DFT results

## OH-terminated α-cristobalite SiO2(101) (4.9 single silanols/nm²), etch step (*O)3Si(OH) + H2O(g) + H2O(g) → (*O)2Si(OH)2 + *OH + H2O(g) (H2O breaking the Si-O back bond, with a second H2O as the proton's relay), 1.63 nm² surface cell
HSE06-D3(BJ)//r2SCAN+rVV10 results
remark: r2SCAN+rVV10 missed its lab check on barriers; a better way to the gas may need less; a higher saddle may lie on the way
overall energy barrier, desorption included (largest energy rise from any state to any later state): 1.84 eV